DFT results

r²SCAN+rVV10 gives MgCdSn₂O₆ (No. 146) (remark: doubtful: it includes the strain energy of another functional's geometry) a ΔH_mix relative to CdSnO₃ (R-3) and MgSnO₃ (R-3) of 7.654 meV atom⁻¹.